{"formula": "triclinic ordered Rb0.5Li0.5HBrCl", "sg": "P1", "xc": "HSE06", "calculated band gap [eV]": 5.5}
{"formula": "orthorhombic ordered ZnGa0.5In0.5", "sg": "Pmma", "case": "keeping the Zn2GaAl lattice", "xc": "PBEsol", "mean NN distance [angstrom]": 2.667, "avg. NN distance at the In site (12 neighbors) [angstrom]": 2.877}